DFT results

Ti2V2C3N in R-3m, no. 166 was studied in DFT-r2SCAN, where its density of states within about 0.2 eV of the Fermi level equals 0.440 states/eV per atom.
Sr3PtIn3Sn2 in P31m, no. 157 was studied in DFT-PBEsol, where its density of states within about 0.4 eV of the Fermi level equals 0.410 states/eV per atom.